Calculated properties

Task: estimate the rev-vdW-DF2 result for the reaction Ru(chd)(CO)2* → Ru(CO)2* + chd* on Ru(10-15) (chd: 1,3-cyclohexadiene) (remark: this method puts whole depositions too far uphill).
Answer: ΔE of reaction with adsorbates at infinite separation -0.26 eV